First-principles data

Crystal; Space group; Case; Functional; Result
Hf2Ni4ZnAl intermetallic; P-3m1; -; hybrid DFT (HSE06); computed band gap 0.00 eV
Sc2Se; P-3m1; -; hybrid DFT (HSE06); computed band gap 0.00 eV
Sr2Au10AlGa intermetallic; P-4m2; uniaxially strained by -2% along [001]; DFT (r2SCAN); "mean density of states in a window of roughly ±0.4 eV centred on EF 0.313 states/eV per atom; uniaxial stress (+ tensile, − compressive) -2.973 GPa"
Ni2Cu2InSb; P-6m2; -; hybrid DFT (HSE06); formation energy per atom -0.13 eV/atom
S; C2/c; +1.5% shear strain between [010] and [001]; HSE06+D3; "mean nearest-neighbour distance 1.970 Å; min. S–1NN distance 1.970 Å; maximum first-shell bond length around sulfur 2.142 Å"
La4RhLi3 intermetallic; Pmm2; constrained to the La4RhCu3 lattice; HSEsol; mean density of states in a window of roughly ±0.2 eV centred on EF 0.651 states/eV per atom
platinum phosphide (PtP); R-3m; -3% (0001) biaxial strain; optB88-vdW; "mean density of states in a window of roughly ±0.2 eV centred on EF 0.500 states/eV per atom; average Fermi velocity 6.258 10⁵ m/s"
Ag4CdHgSn2S4Se4; P1; -; hybrid DFT (HSE06); computed lowest direct bandgap 0.891 eV
V2CS; P63/mmc; -; RPA@r2SCAN; formation energy per atom -0.85 eV/atom
yttrium tantalum bismuth oxide (YTaBi2O8); Imm2; -; SevenNet-0 (machine-learned potential); atomic volume 14.7 Å³/atom
TaNbCo4Al2 intermetallic; P4/mmm; -; DFT-PBEsol; magnetic moment per atom 0.49 Bohr magnetons per atom
lanthanum palladium platinum germanide (LaPdPtGe2); I-4m2; -; hybrid DFT (HSE06); bulk modulus 120 GPa